Crystal & Space group & Case & Method & Result \\
\hline
tetragonal V$_2$Ir$_3$Zn & P4/mmm, no. 123 & fixed V$_2$Au$_3$Zn cell & r2SCAN & density of states N(E) averaged over approximately E$_F$ ± 0.4 eV 0.944 states/eV per atom \\
monoclinic Ca$_3$Mn$_2$N$_4$ & C2/m, no. 12 & treated as non-magnetic & WC & density of states N(E) averaged over approximately E$_F$ ± 0.4 eV 0.520 states/eV per atom \\
tetragonal Ca$_2$CrO$_4$ & I4/mmm, no. 139 & (101)-layered antiferromagnetic order & PBEsol & density of states N(E) averaged over approximately E$_F$ ± 0.4 eV 0.351 states/eV per atom; maximum local spin moment 1.628 Bohr magnetons; energy difference ΔE relative to the ferromagnetically initialised solution -34.88 meV per Cr atom \\
orthorhombic Mo$_4$Co$_2$CuNi & Pmm2, no. 25 & - & r2SCAN & density of states N(E) averaged over approximately E$_F$ ± 0.4 eV 0.787 states/eV per atom \\
monoclinic Pd$_3$PtNi$_6$ & Pm, no. 6 & Pm configuration, 18% heteroatomic pairs & HISS & density of states N(E) averaged over approximately E$_F$ ± 0.4 eV 0.280 states/eV per atom; degree of spin polarisation around E$_F$ -26.76 %; maximum local spin moment 1.370 Bohr magnetons \\
rhombohedral Mg$_7$CuO$_8$ & R-3m, no. 166 & pressure: 5 GPa & PBEsol & density of states N(E) averaged over approximately E$_F$ ± 0.4 eV 0.166 states/eV per atom; degree of spin polarisation around E$_F$ -93.20 %; maximum local spin moment 0.612 Bohr magnetons \\
tetragonal Mn$_2$IrCo$_2$CuAl$_2$ & P-4m2, no. 115 & P-4m2 configuration, 67% heteroatomic pairs & r2SCAN & density of states N(E) averaged over approximately E$_F$ ± 0.4 eV 0.370 states/eV per atom; degree of spin polarisation around E$_F$ 17.85 %; maximum local spin moment 3.427 Bohr magnetons \\
trigonal LaCrN$_2$ & P3$_1$21, no. 152 & - & OFR2 & density of states N(E) averaged over approximately E$_F$ ± 0.4 eV 0.639 states/eV per atom \\